First-principles data

Calculations on Cd4SeTe3 [Pmm2] with r2SCAN (remark: without LO-TO splitting) yield a maximum zone-center phonon frequency (no LO-TO splitting) of 173 1/cm. With MACE-MPA-0 (machine-learned potential), we obtain for Hg2MgS3 [Cc] (uniaxial strain ε = +1.2% along [010]) (remark: without LO-TO splitting) a maximum zone-center phonon frequency (no LO-TO splitting) of 310 1/cm.